Relaxed structures from a DFT study of gaseous AlCl2(hmds); name: (bis(trimethylsilyl)amido)dichloroaluminium

They can include metastable forms and fragments. An ion may have rearranged or come apart. Learned potentials proposed many of the starting structures.

The neutral form of AlCl2(hmds) (1 Al, 6 C, 2 Cl, 18 H, 1 N and 2 Si atoms, singlet), relaxed in ωB97X-D3(BJ):
30
pbc="F F F"
Al 1.142 2.03 -0.024
Cl 0.477 3.696 1.048
Cl 2.898 2.305 -1.121
C 0.958 -2.264 0.855
Si 0.607 -0.502 1.363
C 2.132 0.269 2.151
C -0.801 -0.469 2.591
N 0.278 0.495 -0.006
Si -0.759 0.232 -1.36
C -0.904 1.922 -2.178
C -0.011 -0.974 -2.574
C -2.441 -0.376 -0.822
H 1.229 -2.88 1.728
H 1.786 -2.311 0.13
H 0.071 -2.723 0.388
H 2.402 -0.248 3.085
H 3.007 0.217 1.481
H 1.969 1.326 2.433
H -1.722 -0.882 2.15
H -0.561 -1.061 3.49
H -1.013 0.564 2.908
H 0.081 2.328 -2.476
H -1.494 1.865 -3.106
H -1.398 2.653 -1.517
H 0.122 -1.967 -2.116
H -0.65 -1.095 -3.464
H 0.979 -0.623 -2.907
H -2.904 0.319 -0.105
H -3.117 -0.482 -1.686
H -2.365 -1.363 -0.338

The cation of AlCl2(hmds) (1 Al, 6 C, 2 Cl, 18 H, 1 N and 2 Si atoms, charge +1, doublet), relaxed in ωB97X-D3(BJ):
30
pbc="F F F"
Al 1.122 2.085 -0.042
Cl 0.221 3.556 1.066
Cl 2.857 2.112 -1.134
C 0.779 -2.307 0.976
Si 0.575 -0.537 1.476
C 2.133 0.243 2.138
C -0.908 -0.194 2.543
N 0.252 0.444 -0.002
Si -0.764 0.175 -1.467
C -0.918 1.907 -2.144
C 0.297 -0.916 -2.534
C -2.378 -0.567 -0.95
H 0.992 -2.912 1.872
H 1.621 -2.437 0.279
H -0.133 -2.71 0.512
H 2.412 -0.216 3.099
H 2.988 0.112 1.456
H 2.008 1.321 2.358
H -1.828 -0.613 2.111
H -0.74 -0.673 3.523
H -1.049 0.884 2.713
H 0.063 2.374 -2.366
H -1.441 1.891 -3.114
H -1.493 2.57 -1.479
H 0.429 -1.913 -2.091
H -0.208 -1.038 -3.507
H 1.286 -0.471 -2.718
H -2.923 0.09 -0.257
H -3.009 -0.712 -1.842
H -2.242 -1.551 -0.476

The anion of AlCl2(hmds) (1 Al, 6 C, 2 Cl, 18 H, 1 N and 2 Si atoms, charge -1, doublet), relaxed in ωB97X-D3(BJ):
30
pbc="F F F"
Al 0.34 2.614 0.499
Cl -0.265 2.937 2.603
Cl 2.491 3.098 0.371
C 1.175 -1.972 0.443
Si 0.585 -0.369 1.257
C 2.038 0.178 2.307
C -0.828 -0.829 2.41
N 0.098 0.814 0.105
Si -0.661 0.371 -1.362
C -1.502 1.814 -2.224
C 0.55 -0.333 -2.624
C -2.028 -0.909 -1.106
H 1.453 -2.688 1.236
H 2.071 -1.786 -0.171
H 0.419 -2.455 -0.194
H 2.295 -0.636 3.007
H 2.915 0.393 1.679
H 1.814 1.082 2.89
H -1.68 -1.251 1.854
H -0.505 -1.57 3.161
H -1.176 0.074 2.937
H -0.784 2.595 -2.518
H -2.005 1.441 -3.135
H -2.256 2.29 -1.578
H 1.005 -1.277 -2.29
H 0.046 -0.517 -3.589
H 1.365 0.391 -2.795
H -2.811 -0.495 -0.448
H -2.494 -1.161 -2.074
H -1.666 -1.843 -0.651

The neutral form of AlCl(hmds) (1 Al, 6 C, 1 Cl, 18 H, 1 N and 2 Si atoms, doublet), relaxed in ωB97X-D3(BJ):
29
pbc="F F F"
Al -0.726 -2.063 -1.426
Cl 0.635 -2.626 -2.961
C 2.61 -0.022 -0.395
Si 1.178 -0.783 0.533
C 1.53 -2.607 0.801
C 0.996 0.041 2.204
N -0.294 -0.672 -0.387
Si -1.302 0.736 -0.456
C -2.433 0.53 -1.944
C -2.365 0.919 1.072
C -0.28 2.285 -0.693
H 3.553 -0.15 0.161
H 2.724 -0.504 -1.379
H 2.457 1.055 -0.561
H 0.715 -3.096 1.362
H 2.456 -2.737 1.384
H 1.675 -3.148 -0.149
H 0.18 -0.415 2.786
H 0.792 1.119 2.117
H 1.929 -0.074 2.779
H -1.86 0.41 -2.879
H -3.108 -0.337 -1.837
H -3.073 1.419 -2.067
H -2.979 0.018 1.229
H -1.756 1.074 1.975
H -3.046 1.78 0.971
H 0.404 2.463 0.151
H -0.938 3.165 -0.779
H 0.325 2.222 -1.612

The cation of AlCl(hmds) (1 Al, 6 C, 1 Cl, 18 H, 1 N and 2 Si atoms, charge +1, singlet), relaxed in ωB97X-D3(BJ):
29
pbc="F F F"
Al -1.502 -1.244 -1.153
Cl -2.271 -2.934 -1.982
C 2.657 -0.707 -0.677
Si 1.281 -1.044 0.528
C 1.087 -2.862 0.865
C 1.496 -0.043 2.083
N -0.237 -0.52 -0.223
Si -0.959 1.038 -0.315
C -2.579 0.492 -1.465
C -1.709 1.69 1.238
C -0.044 2.287 -1.315
H 3.627 -1.004 -0.248
H 2.521 -1.271 -1.614
H 2.722 0.364 -0.93
H 0.265 -3.058 1.571
H 2.007 -3.278 1.304
H 0.89 -3.425 -0.063
H 0.66 -0.188 2.785
H 1.588 1.034 1.866
H 2.421 -0.343 2.602
H -2.53 0.294 -2.556
H -3.485 0.002 -1.055
H -2.858 1.558 -1.44
H -2.359 0.949 1.727
H -0.905 1.944 1.946
H -2.291 2.607 1.055
H 0.885 2.549 -0.783
H -0.621 3.216 -1.447
H 0.24 1.898 -2.304

The anion of AlCl(hmds) (1 Al, 6 C, 1 Cl, 18 H, 1 N and 2 Si atoms, charge -1, singlet), relaxed in ωB97X-D3(BJ):
29
pbc="F F F"
Al -0.92 -2.302 -1.465
Cl 1.012 -2.582 -2.725
C 2.588 -0.052 -0.456
Si 1.122 -0.818 0.439
C 1.58 -2.592 0.872
C 0.988 0.058 2.113
N -0.342 -0.755 -0.454
Si -1.297 0.661 -0.476
C -2.486 0.673 -1.937
C -2.368 0.868 1.064
C -0.278 2.243 -0.655
H 3.515 -0.166 0.132
H 2.719 -0.556 -1.426
H 2.43 1.022 -0.644
H 0.767 -3.082 1.432
H 2.486 -2.602 1.503
H 1.783 -3.186 -0.032
H 0.203 -0.407 2.732
H 0.759 1.131 2.026
H 1.946 -0.037 2.652
H -1.941 0.58 -2.891
H -3.203 -0.161 -1.884
H -3.053 1.62 -1.954
H -3.012 -0.018 1.187
H -1.761 0.972 1.976
H -3.018 1.757 0.98
H 0.425 2.399 0.178
H -0.95 3.119 -0.699
H 0.306 2.214 -1.589
